First-principles data

NdN (Fm-3m, no. 225), (110) slab, 3.5 Å film by DFT-HSE06 → magnetic moment 1.50 μB/atom
RbCrVCl6, (11-20) film, about 9 Å thick, with Br for the outermost Cl by DFT-PBEsol → magnetic moment 0.67 μB/atom
MnIrCoAl (F-43m, no. 216), (110) slab, 10.3 Å film by DFT-HSE06 → magnetic moment 1.34 μB/atom
CrSCl (Pmmn, no. 59), ultrathin sheet, 1 layer by PBEsol+SOC → magnetic moment 1.00 μB/atom